{"formula": "(0001) surface of rhenium carrying 8.6 F per nm² on the terrace", "case": "etch step *ReF4 + *F → ReF5(g) (the Re is an adatom, and takes F from the terrace), A = 1.05 nm² per surface cell", "xc": "r2SCAN+rVV10", "remark": "the reference surface relaxed to a lower form; the surface rearranged as it relaxed", "Bader charge of the reacting F atom at the transition state [e]": -0.67}
{"formula": "(0001)-oriented LaF3 surface", "case": "ligand transfer F* + SiHCl3 → Cl* + SiHFCl2, which hands Cl to a top La atom (originally bonded to 9 F), A = 1.33 nm² per surface cell", "xc": "r2SCAN+rVV10", "remark": "other bonds change too", "Bader charge of the reacting F atom at the transition state [e]": -0.89, "Bader charge of the reacting Si atom at the transition state [e]": 3.01, "Bader charge of the reacting Cl atom at the transition state [e]": -0.72}
{"formula": "amorphous HfF4 model", "case": "ligand transfer F* + HBr → Br* + HF, which hands Br to a top Hf atom (originally bonded to 6 F), A = 1.39 nm² per surface cell", "xc": "r2SCAN+rVV10", "remark": "one site of one small amorphous model", "Bader charge of the reacting F atom at the transition state [e]": -0.69, "Bader charge of the reacting Hf atom at the transition state [e]": 2.86, "Bader charge of the reacting H atom at the transition state [e]": 0.40, "Bader charge of the reacting Br atom at the transition state [e]": -0.33}